DFT results

## HfTiTe4, neutral Ti vacancy in a sheet, 36-atom cell
DFT (PBEsol) results
distance between the outermost atomic planes: 3.590 angstrom
average displacement of first-nearest-neighbor atoms away from the defect site: -0.020 angstrom
maximum displacement of a host atom from its unrelaxed position: 0.312 angstrom

## (110) HfTiN2 surface (P4/mmm, no. 123), film thickness 8.8 Å
DFT (PBE) results
surface energy σ: 1.40 J/m²

## BiTaN2S (P-6m2, no. 187), Cd substitutional on Bi, substituted fraction x = 1/6
DFT (PBEsol) results
DOS within ~0.4 eV of E_F: 0.226 states/eV per atom

## (10-10) δ-AuSn surface (P6_3/mmc, no. 194), film thickness 7.6 Å
PET-OMAD-S (machine-learned potential) results
surface energy σ: 0.65 J/m²

## Mg6SeTe5 (P-3m1), (10-10) surface, 3.6 Å film
PBE0@PBE results
calculated band gap: 1.95 eV

## alpha-cristobalite GeO2, neutral interstitial O, 24-atom simulation cell
DFT-LDA results
calculated largest gap near E_F: 1.971 eV
calculated HOMO-LUMO gap: 1.971 eV
experiment: undoped GeO2 (rutile, P42/mnm): band gap 4.68 eV

## karrooite (MgTi2O5), (001) surface plane, film thickness 5.1 Å
rev-vdW-DF2 results
electron affinity χ: 3.59 eV

## NbWTe4 (P-6m2, no. 187)
DFT (PBEsol) results
DOS within ~0.4 eV of E_F: 0.472 states/eV per atom

## In2Al2BAs5 (P1), neutral In vacancy (site 2 of 2), 30-atom cell, from the pure elements
DFT (PBEsol) results
formation energy: 2.66 eV

## CaZnC2O6 (R-3), B substituting for C, 1 in 8
r2SCAN meta-GGA results
total spin magnetic moment of the cell: 1 Bohr magnetons
highest spin moment of any atom: 0.166 Bohr magnetons

## Si2CGe (P3m1), B substituting for C (site 2 of 2), 25% B
revPBE results
DOS within ~0.4 eV of E_F: 0.165 states/eV per atom

## Ga3PAsSb (P3m1), (11-20) surface, 6.0 Å film
DFT-LDA results
surface energy σ: 0.75 J/m²

## SnSi7C8 (Cm, no. 8), In substitutional on Si (site 5 of 7), substituted fraction x = 1/14
DFT (PBEsol) results
remark: doubtful
total spin magnetic moment of the cell: 0.085 Bohr magnetons
highest spin moment of any atom: 0.017 Bohr magnetons

## (001) ε-Ti2N surface (P4_2/mnm, no. 136), film thickness 4.5 Å
DFT (PBE) results
surface energy σ: 2.61 J/m²

## Ru2GeSi (P21), (100) surface, 9.6 Å film
r2SCAN meta-GGA results
surface energy σ: 1.95 J/m²

## ZrTiO4 (I-4m2, no. 119), Sc substitutional on Ti, 1-in-5 doping, with -1% equibiaxial strain parallel to (001)
DFT (PBEsol) results
substitution energy: 1.41 eV

## IrPd2NiGe2 (P-4m2), (001) surface, 19.3 Å film
DFT (PBEsol) results
remark: doubtful: it includes the strain energy of another functional's geometry
surface energy σ: 1.40 J/m²

## In2GaAsSb2 (P3m1, no. 156)
DFT (PBE) results
B_0: 43 GPa

## Cd2PI (P3m1, no. 156)
HSE06@PBE results
calculated band gap: 0.85 eV

## Ga4Te2SeS (Cm)
HSE06@PBE results
calculated smallest valence-to-conduction band gap at the same k-point: 1.050 eV

## Sc4Se3Te3 (P2/m), sheet, 2 layers
MACE-MPA-0+D3(BJ) (machine-learned potential) results
cleavage energy: 0.41 J/m²

## CoPd (R-3m), (11-20) surface, 8.0 Å film
MEAM (force field) results
surface energy σ: 2.04 J/m²

## (001) WMo2 surface (Fmmm, no. 69), film thickness 20.2 Å
DFT (PBEsol) results
work function φ: 4.62 eV

## MgCdZn4O6 (P1, no. 1), Mn substitutional on Zn (site 4 of 4), substituted fraction x = 1/8
r2SCAN meta-GGA results
total spin magnetic moment of the cell: 5 Bohr magnetons
highest spin moment of any atom: 3.998 Bohr magnetons